Simulation summary

* ErThRh2Ga4 (Amm2): r2SCAN (remark: 4f levels left out) calculated bandgap energy 0.00 eV
* CaY2Se4 (R-3m): HSE06+D3 calculated bandgap energy 2.36 eV
* TlSbO3 (Fd-3m): HSE06 calculated bandgap energy 0.67 eV
* BaAgSF (Cmme): HSE06 calculated bandgap energy 3.15 eV